amorphous In2O3, In atom (with a share of the trapped electrons; neighbours O at 2.06, 2.15, 2.28 and 2.52 Å; nearest metal In at 2.83 Å; 3.98 Å from the defect) at interstitial H (charge -1; as a hydroxyl; nearest metals In at 2.6 Å, In at 2.7 Å, In at 2.9 Å, In at 3.2 Å and In at 3.2 Å) by LAK ΔSCF on r2SCAN geometries (remark: not checked against measurements; a learned potential made the glass; metals trap two of the electrons, and in HSE06 such forms are almost never as stable as charge +1; includes a lasting rearrangement of the glass; without the cell's charged background, about 0.2 eV higher per unit of positive charge) → ΔBE(In 3d) relative to the In mean in the defect-free film -0.11 eV
amorphous InGaZnO4 with a low mass density of 4.75 g cm⁻³, In atom (with a share of the trapped electrons; neighbours O at 2.13, 2.14, 2.14, 2.19 and 2.38 Å; nearest metal Zn at 2.88 Å; 2.39 Å from the defect) at an O vacancy holding one H (charge -1; as H on metal; the missing O was bonded to 2 In, 1 Ga and 1 Zn; nearest metals In at 1.7 Å, Ga at 2.0 Å, In at 2.4 Å, Zn at 2.7 Å and Zn at 3.4 Å) by r2SCAN ΔSCF (remark: not checked against measurements; a learned potential made the glass; it may ionize in a larger cell; metals trap two of the electrons, and in HSE06 such forms are almost never as stable as charge +1; without the cell's charged background, about 0.2 eV higher per unit of positive charge) → ΔBE(In 3d) relative to the In mean in the defect-free film -0.51 eV